Relaxed structures from a DFT study of these cases:
- O on N's site with added H near the interface of Al2O3 on Al0.25Ga0.75N(0001)
- O on N's site near the interface of Al2O3 on Al0.25Ga0.75N(0001)

They can include metastable forms and reference structures, such as a clean host or a free molecule. Learned potentials proposed many of the starting structures, and made any amorphous part.

A periodic cell (Al71Ga56H5N74O80, charge +1, net moment 1 μB), relaxed in r2SCAN:
286
Lattice="11.4785 0 0 -0.4415 11.47 0 -0.3357 -0.4538 23.5157" pbc="T T T"
N 3.485 0.892 0.022
N 5.573 3.181 0.041
N 8.713 2.403 0.146
N 2.523 4.005 0.126
N 10.939 4.803 0.103
N 7.836 5.5 0.066
N 0.797 10.097 0.06
N 0.35 1.69 0.2
N 4.707 6.296 0.198
N 6.915 8.597 0.185
N 6.529 0.168 0.315
N 1.729 7.09 0.271
N 10.035 7.85 0.326
N 3.942 9.334 0.254
N 9.107 10.926 0.327
Al 5.17 1.463 0.72
Ga 2.176 2.184 0.717
Ga 10.462 3.018 0.73
Ga 7.341 3.725 0.678
Ga 4.321 4.471 0.753
Ga 1.207 5.266 0.785
Ga 9.562 6.007 0.8
Ga 6.533 6.768 0.773
Al 3.481 7.578 0.837
Ga 0.348 8.36 0.844
Ga 2.56 10.626 0.752
Ga 10.949 11.34 0.792
Al 8.277 0.724 0.873
Ga 8.66 9.097 0.894
Al 5.66 9.84 0.854
N 5.165 1.395 2.674
N 2.141 2.178 2.717
N 10.495 2.984 2.691
N 7.384 3.732 2.684
N 4.313 4.498 2.72
N 1.222 5.322 2.745
N 6.515 6.804 2.733
N 3.39 7.564 2.728
N 5.655 9.896 2.744
N 2.546 10.673 2.723
N 10.939 11.373 2.741
N 8.232 0.688 2.756
N 9.6 6.022 2.759
N 0.385 8.319 2.789
N 8.716 9.096 2.814
Al 6.498 0.184 3.334
Al 3.443 0.93 3.316
Ga 0.327 1.703 3.307
Ga 8.716 2.482 3.341
Ga 5.629 3.197 3.311
Ga 2.54 4.012 3.297
Ga 7.822 5.507 3.348
Ga 4.747 6.292 3.341
Ga 3.867 9.366 3.338
Ga 10.935 4.758 3.364
Al 1.673 7.061 3.362
Ga 10.061 7.814 3.372
Ga 6.946 8.583 3.398
Ga 0.802 10.123 3.388
Ga 9.153 10.894 3.381
N 6.517 0.175 5.239
N 3.392 0.908 5.272
N 0.274 1.734 5.289
N 8.763 2.482 5.304
N 5.629 3.21 5.279
N 2.531 4.019 5.272
N 10.915 4.717 5.332
N 7.802 5.545 5.307
N 4.79 6.315 5.306
N 1.658 7.056 5.264
N 10.032 7.846 5.328
N 3.842 9.39 5.295
N 0.827 10.142 5.343
N 9.172 10.845 5.341
N 6.989 8.562 5.354
Ga 2.06 2.231 5.694
Ga 11.385 -0.078 5.946
Ga 8.284 0.683 5.915
Ga 5.187 1.426 5.906
Al 10.469 2.981 5.935
Ga 7.4 3.739 5.912
Ga 4.318 4.511 5.873
Ga 1.195 5.292 5.934
Ga 9.591 6.038 5.911
Al 6.526 6.807 5.901
Ga 3.426 7.582 5.906
Ga 0.339 8.342 5.932
Al 8.733 9.09 5.922
Ga 5.636 9.863 5.913
Al 2.554 10.621 5.929
O 1.681 2.598 7.799
N 10.425 2.945 7.849
N 4.243 4.464 7.82
N 6.531 6.799 7.792
N 8.763 9.104 7.821
N 2.608 10.512 7.829
N -0.023 -0.011 7.911
N 8.322 0.703 7.88
N 5.25 1.404 7.859
N 7.406 3.704 7.87
N 1.209 5.306 7.915
N 9.599 6.031 7.857
N 3.441 7.585 7.862
N 0.34 8.352 7.884
N 5.605 9.856 7.868
H 2.451 1.833 8.087
Ga 4.768 6.279 8.412
Ga 6.981 8.602 8.444
Ga 6.579 0.152 8.519
Al 8.705 2.461 8.467
Ga 5.614 3.215 8.455
Al 2.535 4.132 8.488
Ga 10.877 4.752 8.508
Ga 7.832 5.521 8.47
Ga 1.666 7.103 8.513
Ga 10.059 7.802 8.508
Al 3.897 9.304 8.483
Ga 9.217 10.877 8.498
Ga 3.642 0.682 8.633
Al 0.17 1.724 8.567
Ga 0.825 10.111 8.553
N 4.774 6.258 10.33
N 8.781 2.462 10.351
N 5.606 3.252 10.387
N 2.645 3.969 10.362
N 7.816 5.529 10.418
N 6.954 8.684 10.377
N 3.875 9.387 10.379
N 9.238 10.877 10.442
N 6.491 0.186 10.481
N 0.313 1.694 10.477
N 10.874 4.7 10.478
N 1.699 7.029 10.483
N 10.071 7.756 10.454
N 0.869 10.044 10.513
N 3.424 0.841 10.562
Ga 7.41 3.713 10.93
Ga 1.226 5.204 10.901
Al 4.389 4.547 10.991
Ga 6.509 6.853 10.968
Ga 3.505 7.573 10.99
Ga 8.759 9.101 11.01
Al 5.615 9.887 11.009
Ga 8.309 0.675 11.079
Ga 5.175 1.502 11.092
Ga 2.107 2.209 11.064
Al 10.457 2.941 11.06
Ga -0.047 -0.195 11.199
Ga 9.539 6.013 11.184
Ga 0.343 8.252 11.16
Al 2.571 10.55 11.167
H 8.359 0.673 12.61
O 4.747 4.758 12.743
O 1.186 4.993 12.722
O 6.607 7.331 12.73
O 5.345 9.89 12.743
O 7.342 3.356 12.758
O 3.881 7.458 12.788
O 9.076 8.952 12.828
O 4.747 2.03 12.878
O 10.414 2.973 12.875
O 2.596 10.743 12.95
O 1.883 2.428 12.973
O 9.011 6.099 13.01
O -0.236 10.724 12.994
O 0.242 7.871 13.052
Al 5.699 3.397 13.645
Al 8.165 7.638 13.568
Al 0.518 3.573 13.679
Al 5.331 8.269 13.713
Al 8.766 2.843 13.761
Al 3.993 6.01 13.818
Al 0.848 6.373 13.797
Al 4.182 10.711 13.856
Al 3.316 2.182 14.005
Al 10.578 9.183 13.968
Al 1.145 11.153 14.207
O 8.687 1.273 14.628
O -0.353 5.328 14.587
O 2.412 6.168 14.665
O 5.545 0.394 14.828
O 4.142 3.572 14.844
Al 9.344 5.693 14.805
O 6.973 8.549 14.761
O 5.115 6.753 14.924
O 4.258 9.284 14.883
O 3.091 0.706 15.008
O 9.619 7.593 14.986
O 0.437 0.8 15.062
O 6.688 2.913 15.097
O 9.036 3.942 15.062
O 0.745 9.643 15.128
O 9.473 10.188 15.124
Al 10.165 0.441 15.27
Al 7.045 1.083 15.449
O 0.886 3.348 15.405
O 7.535 5.845 15.519
Al 8.001 9.541 15.856
Al 6.518 7.222 16.023
Al 7.503 4.137 16.191
Al -0.104 4.74 16.335
Al 4.511 0.76 16.366
Al 2.359 6.36 16.433
O 7.267 11.01 16.423
Al 0.56 1.927 16.557
Al 4.352 3.88 16.593
Al 4.036 9.03 16.576
O 2.518 8.107 16.745
O 10.313 1.283 16.787
O 9.755 5.686 16.813
Al 0.992 9.114 16.782
O 0.735 6.159 16.864
Al 9.659 7.469 16.913
O 6.15 1.344 17.047
O 7.994 8.159 16.983
O 3.817 2.281 17.128
O 5.933 4.437 17.232
O 5.316 7.94 17.23
O 3.266 5.124 17.303
O 10.807 8.783 17.304
O 3.951 10.666 17.304
O -0.2 3.413 17.552
O 8.489 3.706 17.674
Al 7.16 0.296 17.946
O 1.519 1.327 17.994
Al 9.611 2.388 17.957
O 1.569 9.812 18.368
Al 9.079 5.25 18.562
O 8.485 1.115 18.66
Al 3.262 2.238 18.807
O 9.726 7.111 18.862
Al 5.067 7.582 18.952
Al 10.275 9.217 18.976
Al 1.52 -0.079 19.105
Al 5.887 4.55 19.056
O 5.897 10.709 19.097
O 2.103 3.594 19.215
Al 2.92 5.224 19.249
O 8.678 10.023 19.209
Al 4.082 10.576 19.222
O -0.634 10.928 19.183
Al 0.278 3.363 19.339
O 4.644 5.921 19.319
O 3.742 8.735 19.266
O 1.681 6.566 19.356
O 3.398 0.533 19.477
O 10.558 2.064 19.484
O 4.783 3.193 19.526
O 10.641 4.84 19.508
Al 1.944 8.37 19.526
Al 9.845 0.395 19.567
O 7.524 5.13 19.575
Al -0.183 6.578 19.696
Al 7.104 9.605 19.724
O 6.497 8.01 19.809
O 0.114 8.434 19.954
O 1.577 -0.339 21.023
O 6.698 1.982 21.217
O 0.539 3.521 21.224
O 3.03 5.043 21.179
O 3.979 10.535 21.198
O 9.288 0.529 21.293
O 2.042 8.589 21.347
O 3.398 2.208 21.435
Al 5.215 2.85 21.405
O 5.785 4.674 21.421
Al 3.177 0.382 21.546
O 8.919 3.765 21.468
Al 7.581 5.048 21.507
O 10.814 6.293 21.46
O 7.224 9.679 21.497
O 8.012 6.843 21.607
O 4.816 7.562 21.597
O 10.013 9.2 21.621
Al 0.466 9.52 21.622
Al 10.58 4.467 21.693
Al 8.319 2.036 21.76
Al 2.23 3.557 21.753
Al 4.461 5.814 21.841
Al 6.618 7.993 21.752
Al 3.664 8.924 21.902
Al 9.622 7.462 22.012
Al 8.737 10.397 22.023
H 0.015 1.214 22.693
H 6.221 -0.303 22.804
H 1.359 6.663 22.766

A periodic cell (Al71Ga56H5N74O80, charge +2), relaxed in r2SCAN:
286
Lattice="11.4785 0 0 -0.4415 11.47 0 -0.3357 -0.4538 23.5157" pbc="T T T"
N 3.487 0.887 0.022
N 5.576 3.177 0.047
N 2.526 3.999 0.126
N 10.943 4.795 0.112
N 7.839 5.494 0.07
N 0.797 10.091 0.068
N 0.352 1.681 0.207
N 8.719 2.398 0.154
N 4.708 6.289 0.201
N 6.918 8.592 0.19
N 6.533 0.163 0.319
N 1.729 7.08 0.277
N 10.035 7.844 0.334
N 3.943 9.328 0.253
N 9.111 10.921 0.338
Al 5.173 1.458 0.715
Ga 2.179 2.179 0.711
Ga 10.468 3.009 0.737
Ga 7.345 3.719 0.675
Ga 2.561 10.62 0.747
Ga 4.322 4.464 0.752
Ga 1.212 5.255 0.789
Ga 9.565 5.999 0.799
Ga 6.535 6.761 0.769
Al 3.482 7.571 0.832
Ga 0.35 8.351 0.844
Al 5.66 9.835 0.849
Ga 10.952 11.334 0.8
Al 8.279 0.72 0.876
Ga 8.661 9.091 0.896
N 5.167 1.391 2.672
N 2.144 2.168 2.714
N 10.508 2.968 2.708
N 7.394 3.723 2.689
N 4.311 4.488 2.725
N 6.517 6.793 2.734
N 3.39 7.555 2.728
N 5.653 9.889 2.744
N 2.545 10.663 2.723
N 8.235 0.68 2.768
N 1.23 5.304 2.756
N 9.606 6.011 2.764
N 0.388 8.305 2.796
N 8.718 9.089 2.825
N 10.941 11.367 2.761
Al 6.494 0.178 3.322
Al 3.444 0.923 3.302
Ga 0.348 1.695 3.323
Ga 8.727 2.476 3.34
Ga 5.636 3.193 3.3
Ga 2.544 3.988 3.307
Ga 7.827 5.499 3.343
Ga 4.747 6.282 3.332
Ga 3.865 9.355 3.326
Ga 10.942 4.747 3.365
Al 1.677 7.043 3.361
Ga 10.064 7.801 3.366
Ga 6.94 8.572 3.385
Ga 0.805 10.108 3.383
Ga 9.154 10.887 3.378
N 6.508 0.173 5.235
N 3.405 0.891 5.252
N 0.308 1.711 5.334
N 8.784 2.47 5.319
N 5.645 3.212 5.273
N 2.541 3.981 5.298
N 10.924 4.7 5.339
N 7.809 5.538 5.308
N 4.787 6.308 5.301
N 1.66 7.03 5.27
N 10.032 7.833 5.332
N 6.977 8.552 5.348
N 3.836 9.378 5.29
N 0.823 10.125 5.352
N 9.165 10.834 5.367
Ga 2.103 2.194 5.763
Ga 11.378 -0.101 5.927
Ga 8.267 0.683 5.887
Ga 5.179 1.436 5.874
Al 10.497 2.963 5.941
Ga 7.415 3.733 5.905
Ga 4.328 4.507 5.87
Ga 1.209 5.259 5.935
Ga 9.6 6.021 5.907
Al 6.522 6.792 5.886
Ga 3.426 7.572 5.898
Ga 0.342 8.317 5.92
Al 8.719 9.065 5.895
Ga 5.628 9.857 5.892
Al 2.558 10.618 5.9
N 5.125 1.471 7.835
N 4.267 4.481 7.818
N 6.517 6.77 7.781
N 8.714 9.041 7.804
N 2.617 10.61 7.809
N 0.19 0.024 7.917
N 8.22 0.723 7.867
N 10.515 2.901 7.863
N 7.447 3.69 7.868
N 1.248 5.208 7.92
N 9.616 6.014 7.858
N 3.43 7.614 7.859
N 0.351 8.312 7.879
N 5.593 9.87 7.853
O 2.067 2.284 7.955
Ga 5.638 3.249 8.444
Ga 4.748 6.285 8.412
Ga 6.904 8.545 8.438
Ga 6.424 0.202 8.504
Al 8.751 2.452 8.475
Al 2.594 4.024 8.493
Ga 10.898 4.737 8.517
Ga 7.843 5.514 8.471
Ga 1.683 7.04 8.506
Ga 10.068 7.78 8.519
Al 3.882 9.351 8.468
Ga 3.459 0.862 8.551
Al 0.368 1.786 8.574
Ga 0.927 10.025 8.551
Ga 8.73 10.741 8.576
H 10.534 11.261 8.631
N 4.767 6.274 10.328
N 8.779 2.455 10.354
N 5.604 3.27 10.372
N 2.653 3.971 10.379
N 7.814 5.534 10.417
N 6.939 8.698 10.366
N 3.857 9.413 10.36
N 9.205 10.871 10.41
N 6.449 0.209 10.46
N 3.356 0.894 10.476
N 0.313 1.693 10.483
N 10.875 4.695 10.479
N 1.696 7.026 10.473
N 10.067 7.754 10.456
N 0.86 10.036 10.496
Ga 7.405 3.716 10.928
Ga 1.233 5.203 10.902
Al 4.389 4.562 10.998
Ga 6.5 6.853 10.977
Ga 3.497 7.593 10.983
Ga 8.748 9.073 11.03
Al 5.593 9.904 11.005
Ga 8.261 0.698 11.093
Ga 5.123 1.527 11.056
Ga 2.089 2.24 11.11
Al 10.454 2.936 11.066
Al 2.56 10.587 11.13
Ga -0.044 -0.191 11.191
Ga 9.538 6.004 11.196
Ga 0.344 8.244 11.165
H 8.339 0.588 12.614
O 7.334 3.335 12.744
O 4.757 4.769 12.746
O 1.183 4.996 12.719
O 6.609 7.357 12.725
O 5.332 9.919 12.735
O 4.714 2.033 12.847
O 3.885 7.482 12.775
O 9.072 8.954 12.831
O 10.402 2.977 12.875
O 2.59 10.784 12.905
O 1.863 2.432 12.994
O 9.005 6.099 13.012
O 0.242 7.867 13.046
O -0.248 10.726 12.972
Al 5.689 3.386 13.643
Al 8.162 7.638 13.583
Al 0.495 3.595 13.696
Al 5.33 8.302 13.714
Al 8.752 2.853 13.771
Al 4.003 6.036 13.808
Al 0.853 6.373 13.8
Al 4.162 10.748 13.853
Al 3.305 2.178 14.013
Al 10.578 9.175 13.982
Al 1.138 11.157 14.196
O 8.688 1.268 14.605
O -0.351 5.314 14.576
O 2.424 6.171 14.653
O 5.55 0.418 14.819
O 4.153 3.55 14.841
Al 9.348 5.696 14.813
O 6.974 8.567 14.76
O 5.117 6.781 14.916
O 4.249 9.312 14.874
O 3.102 0.678 14.988
O 9.628 7.598 14.979
O 0.438 0.8 15.058
O 6.704 2.918 15.083
O 9.037 3.948 15.066
O 0.737 9.64 15.109
O 9.474 10.194 15.119
Al 10.165 0.448 15.266
Al 7.053 1.087 15.449
O 0.89 3.351 15.411
O 7.535 5.857 15.51
Al 8.003 9.553 15.861
Al 6.52 7.235 16.023
Al 7.502 4.146 16.191
Al -0.098 4.745 16.341
Al 4.524 0.763 16.369
Al 2.368 6.369 16.424
O 7.272 11.023 16.423
Al 0.558 1.932 16.562
Al 4.348 3.878 16.592
Al 4.039 9.041 16.569
O 2.524 8.116 16.728
O 10.307 1.3 16.777
O 9.759 5.69 16.804
O 0.735 6.182 16.829
Al 0.991 9.114 16.773
Al 9.663 7.472 16.919
O 6.157 1.355 17.045
O 7.998 8.163 16.977
O 3.813 2.277 17.121
O 5.931 4.439 17.223
O 5.317 7.95 17.226
O 3.261 5.123 17.293
O 10.805 8.792 17.298
O 3.959 10.673 17.305
O -0.196 3.421 17.556
O 8.49 3.714 17.672
Al 7.161 0.305 17.951
O 1.52 1.327 17.991
Al 9.61 2.394 17.961
O 1.567 9.811 18.36
Al 9.079 5.254 18.564
O 8.488 1.12 18.664
Al 3.258 2.236 18.803
O 9.727 7.108 18.855
Al 5.067 7.586 18.95
Al 5.887 4.551 19.05
Al 10.279 9.227 18.971
Al 1.522 -0.08 19.102
O 5.9 10.715 19.099
O 2.104 3.595 19.216
Al 2.919 5.227 19.248
O 8.68 10.026 19.214
Al 4.086 10.577 19.225
O -0.632 10.935 19.18
Al 0.279 3.367 19.343
O 4.643 5.922 19.311
O 1.675 6.567 19.345
O 3.741 8.736 19.267
O 3.396 0.532 19.477
O 10.56 2.067 19.484
O 4.786 3.191 19.519
O 10.64 4.843 19.51
Al 1.941 8.371 19.523
Al 9.847 0.4 19.572
O 7.523 5.13 19.574
Al -0.186 6.581 19.701
Al 7.106 9.61 19.729
O 6.497 8.014 19.809
O 0.111 8.437 19.953
O 1.578 -0.343 21.024
O 6.702 1.98 21.224
O 0.54 3.522 21.227
O 3.029 5.046 21.177
O 3.98 10.533 21.199
O 9.294 0.529 21.3
O 2.04 8.584 21.347
O 3.403 2.207 21.437
Al 5.218 2.848 21.397
O 5.785 4.671 21.421
Al 3.178 0.379 21.543
O 8.921 3.764 21.473
Al 7.581 5.045 21.503
O 10.815 6.293 21.466
O 7.227 9.678 21.503
O 8.013 6.84 21.61
O 4.818 7.558 21.6
O 10.016 9.197 21.632
Al 0.465 9.517 21.623
Al 2.233 3.556 21.75
Al 10.581 4.465 21.698
Al 8.323 2.034 21.764
Al 4.462 5.811 21.842
Al 6.619 7.991 21.75
Al 3.664 8.92 21.897
Al 9.621 7.46 22.018
Al 8.741 10.395 22.029
H 0.011 1.202 22.7
H 6.23 -0.307 22.808
H 1.356 6.65 22.771

A periodic cell (Al71Ga56H5N74O80, charge +2), relaxed in r2SCAN:
286
Lattice="11.4785 0 0 -0.4415 11.47 0 -0.3357 -0.4538 23.5157" pbc="T T T"
N 3.484 0.89 0.019
N 5.572 3.182 0.045
N 8.713 2.405 0.143
N 2.524 4.005 0.123
N 10.94 4.804 0.106
N 7.836 5.5 0.069
N 0.795 10.095 0.066
N 0.349 1.688 0.2
N 4.705 6.294 0.203
N 6.912 8.596 0.186
N 6.525 0.167 0.312
N 1.727 7.086 0.28
N 10.035 7.848 0.328
N 3.939 9.331 0.256
N 9.106 10.926 0.332
Al 5.168 1.463 0.713
Ga 2.178 2.185 0.703
Ga 10.461 3.018 0.723
Ga 7.341 3.726 0.672
Ga 2.559 10.625 0.746
Ga 4.319 4.47 0.753
Ga 1.209 5.26 0.787
Ga 9.562 6.006 0.797
Ga 6.532 6.767 0.77
Al 3.48 7.576 0.837
Ga 0.347 8.356 0.842
Al 5.657 9.839 0.85
Ga 10.948 11.341 0.791
Al 8.27 0.728 0.861
Ga 8.657 9.092 0.885
N 8.22 0.695 2.747
N 5.159 1.397 2.671
N 2.146 2.175 2.704
N 10.497 2.984 2.689
N 7.387 3.733 2.685
N 4.309 4.496 2.727
N 6.513 6.801 2.735
N 3.389 7.561 2.734
N 5.65 9.895 2.746
N 2.542 10.668 2.726
N 1.228 5.31 2.756
N 9.602 6.022 2.761
N 0.386 8.312 2.797
N 8.713 9.089 2.808
N 10.934 11.378 2.752
Al 6.488 0.188 3.32
Al 3.439 0.928 3.304
Ga 0.343 1.718 3.29
Ga 8.72 2.484 3.331
Ga 5.632 3.198 3.301
Ga 2.543 3.993 3.305
Ga 7.823 5.507 3.342
Ga 4.747 6.288 3.337
Ga 3.863 9.363 3.332
Ga 9.13 10.893 3.345
Ga 10.936 4.757 3.359
Al 1.675 7.05 3.362
Ga 10.059 7.812 3.366
Ga 6.942 8.579 3.388
Ga 0.798 10.117 3.375
N 6.5 0.183 5.231
N 3.394 0.89 5.263
N 0.301 1.756 5.284
N 8.777 2.482 5.306
N 5.639 3.214 5.274
N 2.541 3.983 5.298
N 10.918 4.717 5.332
N 7.809 5.549 5.307
N 4.791 6.313 5.309
N 1.66 7.039 5.275
N 10.035 7.849 5.335
N 6.984 8.562 5.35
N 3.83 9.387 5.302
N 9.13 10.846 5.308
N 0.801 10.147 5.355
Ga 11.332 -0.045 5.814
Ga 2.091 2.196 5.761
Ga 8.259 0.694 5.896
Ga 5.175 1.437 5.883
Al 10.485 2.982 5.929
Ga 7.411 3.742 5.9
Ga 4.328 4.51 5.873
Ga 1.205 5.258 5.924
Ga 9.598 6.036 5.908
Al 6.529 6.807 5.895
Ga 3.43 7.575 5.899
Ga 0.343 8.332 5.914
Al 8.727 9.09 5.907
Ga 5.635 9.868 5.889
Al 2.538 10.619 5.904
N 11.256 0.09 7.798
N 5.129 1.453 7.845
N 4.262 4.473 7.822
N 6.539 6.804 7.789
N 8.774 9.107 7.815
N 5.624 9.878 7.848
N 2.61 10.59 7.833
N 8.24 0.732 7.867
N 10.505 2.912 7.852
N 7.438 3.705 7.862
N 1.25 5.173 7.911
N 9.625 6.023 7.86
N 3.44 7.61 7.867
N 0.378 8.277 7.891
H -0.203 10.668 7.92
O 2.03 2.226 7.962
Ga 5.639 3.239 8.442
Ga 4.776 6.283 8.412
Ga 6.985 8.603 8.436
Ga 6.489 0.199 8.505
Al 8.738 2.459 8.46
Al 2.588 3.981 8.489
Ga 10.892 4.728 8.516
Ga 7.846 5.524 8.467
Ga 1.713 6.96 8.507
Ga 10.058 7.793 8.525
Al 3.954 9.337 8.467
Ga 9.077 10.899 8.503
Ga 3.468 0.856 8.572
Al 0.293 1.726 8.571
Ga 1.198 9.735 8.755
N 8.785 2.454 10.343
N 4.779 6.265 10.327
N 5.611 3.261 10.371
N 2.657 3.951 10.376
N 7.821 5.527 10.414
N 6.954 8.691 10.367
N 3.867 9.403 10.361
N 9.228 10.874 10.431
N 6.46 0.201 10.463
N 3.367 0.879 10.494
N 0.319 1.668 10.478
N 10.883 4.684 10.48
N 1.706 7.007 10.477
N 10.076 7.749 10.463
N 0.898 9.999 10.577
Ga 7.413 3.709 10.925
Ga 1.239 5.178 10.91
Al 4.397 4.551 10.993
Ga 6.515 6.854 10.969
Ga 3.513 7.576 10.988
Ga 8.757 9.097 11.019
Al 5.62 9.897 11.002
Ga 8.284 0.681 11.078
Ga 5.143 1.519 11.063
Ga 2.089 2.223 11.109
Al 10.457 2.923 11.062
Ga -0.059 -0.2 11.199
Ga 9.54 5.996 11.194
Ga 0.337 8.193 11.214
Al 2.604 10.588 11.183
H 8.325 0.638 12.607
O 7.336 3.34 12.745
O 4.758 4.762 12.74
O 1.191 4.983 12.727
O 6.621 7.344 12.723
O 5.348 9.9 12.732
O 3.891 7.47 12.78
O 9.093 8.949 12.827
O 4.718 2.033 12.852
O 10.406 2.963 12.872
O 2.621 10.783 12.944
O 1.864 2.419 12.993
O 9.016 6.094 13.012
O -0.221 10.718 12.978
O 0.255 7.85 13.076
Al 5.693 3.386 13.641
Al 8.177 7.637 13.576
Al 0.495 3.578 13.699
Al 5.346 8.279 13.714
Al 8.753 2.841 13.766
Al 4.009 6.02 13.812
Al 0.86 6.352 13.821
Al 4.199 10.723 13.859
Al 3.306 2.181 14.017
Al 10.585 9.179 13.991
Al 1.145 11.166 14.217
O 8.683 1.265 14.616
O -0.353 5.296 14.578
O 2.433 6.161 14.66
O 5.542 0.416 14.823
O 4.151 3.561 14.841
Al 9.348 5.686 14.814
O 6.984 8.556 14.757
O 5.128 6.764 14.915
O 4.273 9.295 14.879
O 3.082 0.706 15.018
O 9.634 7.591 14.981
O 0.427 0.802 15.059
O 6.697 2.913 15.085
O 9.034 3.937 15.063
O 0.742 9.646 15.121
O 9.475 10.191 15.124
Al 10.158 0.446 15.276
O 0.897 3.345 15.415
Al 7.047 1.086 15.453
O 7.541 5.849 15.514
Al 8.003 9.547 15.862
Al 6.528 7.227 16.025
Al 7.502 4.139 16.19
Al -0.096 4.741 16.343
Al 4.511 0.766 16.373
Al 2.372 6.369 16.429
O 7.266 11.016 16.424
Al 0.559 1.929 16.565
Al 4.348 3.88 16.593
Al 4.046 9.037 16.575
O 2.528 8.116 16.73
O 10.308 1.294 16.787
O 9.763 5.684 16.806
O 0.735 6.185 16.817
Al 0.996 9.113 16.779
Al 9.668 7.468 16.916
O 6.151 1.351 17.047
O 8.001 8.158 16.977
O 3.814 2.284 17.129
O 5.931 4.44 17.224
O 5.321 7.943 17.227
O 3.261 5.124 17.3
O 10.808 8.789 17.299
O 3.956 10.671 17.303
O -0.195 3.419 17.558
O 8.488 3.712 17.673
Al 7.157 0.302 17.951
O 1.52 1.327 17.996
Al 9.607 2.393 17.963
O 1.569 9.811 18.365
Al 9.078 5.253 18.564
O 8.484 1.118 18.663
Al 3.261 2.239 18.81
O 9.728 7.107 18.854
Al 5.068 7.584 18.951
Al 10.278 9.225 18.971
Al 1.521 -0.08 19.104
Al 5.887 4.553 19.05
O 5.898 10.712 19.099
O 2.103 3.596 19.221
O 8.679 10.025 19.209
Al 4.084 10.575 19.225
O -0.633 10.934 19.18
Al 0.278 3.364 19.345
Al 2.919 5.227 19.25
O 4.643 5.922 19.314
O 1.674 6.567 19.341
O 3.741 8.734 19.264
O 3.398 0.533 19.478
O 10.557 2.067 19.487
O 4.784 3.196 19.523
O 10.64 4.842 19.511
Al 1.942 8.37 19.525
Al 9.845 0.398 19.569
O 7.522 5.133 19.574
Al -0.186 6.581 19.701
Al 7.105 9.608 19.727
O 6.497 8.013 19.809
O 0.111 8.437 19.953
O 1.577 -0.342 21.023
O 6.697 1.983 21.219
O 0.537 3.521 21.228
O 3.027 5.05 21.178
O 3.978 10.532 21.198
O 9.289 0.53 21.296
O 2.039 8.584 21.348
O 3.399 2.209 21.435
Al 5.215 2.853 21.399
O 5.784 4.675 21.424
Al 3.177 0.381 21.541
O 8.918 3.768 21.469
Al 7.579 5.05 21.503
O 10.815 6.296 21.463
O 7.226 9.679 21.5
O 8.012 6.844 21.609
O 4.816 7.561 21.599
O 10.015 9.201 21.628
Al 0.464 9.519 21.621
Al 2.23 3.559 21.747
Al 10.579 4.469 21.693
Al 6.617 7.993 21.749
Al 8.319 2.038 21.755
Al 4.46 5.815 21.843
Al 3.662 8.921 21.9
Al 9.621 7.463 22.013
Al 8.738 10.398 22.024
H 0.01 1.21 22.692
H 6.213 -0.307 22.8
H 1.357 6.657 22.774
